First-principles data

Calculations on SrCaN2H (space group P-1) with DFT (r2SCAN) yield an average distance between Ca and its 7 nearest neighbours of 2.476 angstrom.